According to DFT (PBEsol), Sr2MgBN3 (P4/mmm) has an average electron effective mass of 0.18 mₑ.
According to DFT (r2SCAN), AgTlGeSe4 (I-4) has an average electron effective mass of 0.11 mₑ.
According to DFT (r2SCAN), LiIn2AlCl6 (Fm-3m) has an average electron effective mass of 0.40 mₑ.
According to r2SCAN-L, Sr2TeH2 (I4/mmm) (remark: doubtful) has an average electron effective mass of 0.43 mₑ.
At the DFT (r2SCAN) level, CaMgSi (F-43m) shows an average electron effective mass of 0.37 mₑ.
According to mBJ, ZnAlPS (R3m) has an average electron effective mass of 0.41 mₑ.
At the DFT (PBEsol) level, Sr3Sc2O6 (I4/mmm) shows an average electron effective mass of 1.31 mₑ.
According to DFT (r2SCAN), KMgBO3 (C2/c) has an average electron effective mass of 0.49 mₑ.
According to SG4, LiInSeTe (R3m) has an average electron effective mass of 0.12 mₑ.
According to DFT (r2SCAN), Rb2ZrCl2Br4 (C2/m) (remark: doubtful) has an average electron effective mass of 2.19 mₑ.
According to SCAN, Al2NP (Cm) has an average electron effective mass of 0.41 mₑ.
At the rSCAN level, LiNbPtZn (F-43m) shows an average electron effective mass of 0.22 mₑ.
At the DFT (r2SCAN) level, Ba4Sn3O10 (I4/mmm) shows an average electron effective mass of 0.33 mₑ.
According to hybrid DFT (HSE06), Na2SrI4 (C2/m) has an average electron effective mass of 0.29 mₑ.
According to DFT (PBEsol), Cu2AgAl3S6 (C2) has an average electron effective mass of 0.21 mₑ.
At the DFT (PBEsol) level, AgAlSiTe4 (I-4) shows an average electron effective mass of 0.41 mₑ.